First-principles data

In3AsO4 (space group P63)
functional: HSE06 hybrid DFT
volume: 20.9 Å³/atom

PbB2SnO6 (space group R-3), +1% strain applied along the [0001] axis
functional: r2SCAN meta-GGA
volume: 12.2 Å³/atom

ordered Ba0.5Ca0.5S (space group R-3m)
functional: PBEsol+D3
volume: 26.5 Å³/atom

Ta2Nb2CN3 (space group Pmm2)
functional: DFT (PBEsol)
volume: 10.8 Å³/atom

Ga3BAsBi3 (space group Cm)
functional: PET-OMAD-S (machine-learned potential)
volume: 26.1 Å³/atom

lead diselenide (PbSe2) (space group Pa-3), biaxial ε∥ = +1.2%, (111) plane
functional: GFN1-xTB (tight binding)
volume: 27.6 Å³/atom

HfSe2 (space group Pca21)
functional: HSE06 hybrid DFT
volume: 22.9 Å³/atom

ordered Sr0.5Ca0.5Au (space group Fm-3m)
functional: HSE06 hybrid DFT
volume: 26.5 Å³/atom

Au5BiF8 (space group C2/m)
functional: r2SCAN meta-GGA
volume: 16.3 Å³/atom

BaScAuTe3 (space group Cmcm)
functional: DFT (PBEsol)
volume: 29.1 Å³/atom

La2Al2S (space group R-3m)
functional: HSE06 hybrid DFT
volume: 25.4 Å³/atom

Al2BP2As (space group P3m1)
functional: r2SCAN meta-GGA
volume: 18.3 Å³/atom